r²SCAN gives the (100) surface plane of Ga4AlSb5 in I-4m2 (8.7 Å thick film) a conduction band minimum below the vacuum level of 4.01 eV. HSEsol gives the (10-10) surface plane of MgZn2F6 in P-31m (17.7 Å thick film) a conduction band minimum below the vacuum level of 2.70 eV. SOGGA gives the (100) surface plane of HfZr2TiO8 in Imm2 (10.1 Å thick film) (remark: doubtful: a label or description may not fit the structure that was computed) a conduction band minimum below the vacuum level of 5.03 eV. r²SCAN+D3(BJ)-ATM predicts that the (11-20) surface plane of CsNaCd2Sb2 in P-3m1 (9.7 Å thick film) has a conduction band minimum below the vacuum level of 2.69 eV. HSE06 predicts that a C-for-P substitution (C_{P}) in a sheet of CaPS3 (substitution level 1/6) (remark: doubtful: the cell's symmetry or starting geometry may have kept it from a lower structure) has a conduction band minimum below the vacuum level of 6.32 eV. LDA+U gives the (001) surface plane of FeNb2O6 in C2/m (17.9 Å thick film) a conduction band minimum below the vacuum level of 3.24 eV. HSE06 predicts that the (100) surface plane of SrZn2As2 in I4/mmm (8.0 Å thick film) has a conduction band minimum below the vacuum level of 3.44 eV. LDA predicts that the (110) surface of CuBO2 in I-42d (15.2 Å film) has a conduction band minimum below the vacuum level of 4.06 eV. HSE12s+SOC predicts that the (010) surface plane of Ba6PtS5 in C2/m (6.7 Å thick film) has a conduction band minimum below the vacuum level of 2.45 eV. rVV10 gives a 2D sheet of HfS2 in R-3m (2 ML) a conduction band minimum below the vacuum level of 5.34 eV. N12-SX gives the (11-20) surface of RaCd2P2 in P-3m1 (8.8 Å film) a conduction band minimum below the vacuum level of 2.57 eV. HSE06 gives the (100) surface plane of SrMgSi in Pnma (15.5 Å thick film) a conduction band minimum below the vacuum level of 4.13 eV. PBEsol gives the (101) surface plane of Zn2GeTe4 in I-42m (5.3 Å thick film) a conduction band minimum below the vacuum level of 3.97 eV. r²SCAN predicts that the (11-20) surface plane of NaLiBe2P2 in P-3m1 (5.5 Å thick film) has a conduction band minimum below the vacuum level of 3.13 eV. LDA gives neutral Se on the S site (Se_{S}) (next to 2 Hf and 1 Ti) in a sheet of Hf2TiS4Se2 (27 atoms/cell) a conduction band minimum below the vacuum level of 5.71 eV. r²SCAN gives the (010) surface of GaAlSSe2 in Cc (11.5 Å film) a conduction band minimum below the vacuum level of 3.72 eV. r²SCAN+rVV10 gives a 2D sheet of Pt2PdSe6 in P-31m (2 ML) a conduction band minimum below the vacuum level of 4.92 eV. PBEsol+D3 predicts that a 2D sheet of La2GeI2 in P-3m1 (1-layer) has a conduction band minimum below the vacuum level of 4.52 eV. r²SCAN predicts that the (010) surface of RbInP in C2/m (10.4 Å film) has a conduction band minimum below the vacuum level of 2.11 eV. HSE06 predicts that a thin film exposing the (001) face of Na2TiO3 (thickness ~8 Å, Li replacing the outermost Na atoms) has a conduction band minimum below the vacuum level of 2.05 eV. MS0 gives a thin film exposing the (110) face of Ba2AuSb (around 12 Å in thickness, indices relative to the ordered structure's axes, outermost Sb exchanged for Bi) a conduction band minimum below the vacuum level of 2.50 eV. PBEsol predicts that the (110) surface of ScMoO4F in C2/m (10.5 Å film) has a conduction band minimum below the vacuum level of 5.00 eV. TM predicts that the (100) surface plane of BPSe4 in I-4 (5.6 Å thick film) has a conduction band minimum below the vacuum level of 4.09 eV. HISS gives the (010) surface plane of Mg2Cd2HgS5 in Cm (4.1 Å thick film) a conduction band minimum below the vacuum level of 3.36 eV. rev-vdW-DF2 predicts that the (100) surface plane of barite-type KBF4 (4.3 Å thick film) has a conduction band minimum below the vacuum level of 1.64 eV. PBEsol predicts that the (11-20) surface plane of AgCuF6 in R-3 (5.2 Å thick film) has a conduction band minimum below the vacuum level of 8.82 eV. BEEF-vdW gives a sheet of BiIn2Sb3Te9 in Cm (1 layer) a conduction band minimum below the vacuum level of 4.88 eV. HISS gives the (100) surface of K2CuNbSe4 in Fddd (5.7 Å film) a conduction band minimum below the vacuum level of 3.09 eV. N12 gives the (010) surface plane of Hg2ZnTe3 in Cc (20.3 Å thick film) a conduction band minimum below the vacuum level of 4.26 eV. LDA gives the (110) surface plane of In3P2Sb in Cmc21 (4.2 Å thick film) a conduction band minimum below the vacuum level of 3.74 eV. LDA predicts that Se substituting for S (next to 1 Sb) in a sheet of SbS2 (1 in 20) (remark: doubtful: the cells may differ in a second way, such as a distortion that only some of them made, so their differences needn't come from the stated change) has a conduction band minimum below the vacuum level of 3.68 eV. HSE06 gives the (100) surface plane of HgZn4STe4 in Imm2 (6.4 Å thick film) a conduction band minimum below the vacuum level of 3.47 eV.